Calculated properties

DFT-r2SCAN gives Ge1 Pr1 Si1 in Imma, orthorhombic a formation energy of -0.6 eV per atom.

DFT-HSE06 predicts that Sr4Sb2Te in I-42d has a calculated band gap of 2.0 eV.

DFT-r2SCAN gives the (10-13) surface of SrY2Se3 in P-3m1 a work function of 2.5 eV.

a hydrogen-like model (on r2SCAN+rVV10's band mass) predicts that interstitial H in MgHgSn2P4 in I-4 (remark: a hydrogen-like estimate) has a defect's deepest level by DD-RSH-CAM, from the nearer band edge of 0.01 eV and an interstitial hydrogen's donor level below the conduction-band bottom, by DD-RSH-CAM of 0.01 eV.

r2SCAN+rVV10 predicts that anti-Th3P4-type La4Sb3 (2 1 1) has a surface energy of 1.0 J/m².

DFT-r2SCAN predicts that Zr6FeAl2 in P-62m has a shear modulus of 52 GPa and a Young's modulus of 133 GPa.

DFT-r2SCAN predicts that ordered ZrSb0.5P0.5 in P63/mmc, hexagonal has a shear modulus of 72 GPa and a Young's modulus of 181 GPa.

DFT-r2SCAN predicts that Ra3La4O9 in Cc has a net magnetic moment of 0.0 μB per atom.

DFT-r2SCAN predicts that WB26N27 in Cm has a volume of 9 Å³ per atom.

r2SCAN+rVV10 predicts that a (0001) slab of telluronevskite (Bi3TeSe2) has a surface energy of 0.1 J/m².

r2SCAN+rVV10 predicts that the (01-18) surface of BiSc3Te2 in R-3m has a surface energy of 0.8 J/m².

DFT-r2SCAN predicts that V3C2 (vanadium carbide) in Cmcm, orthorhombic has a net magnetic moment of 0.0 μB per atom.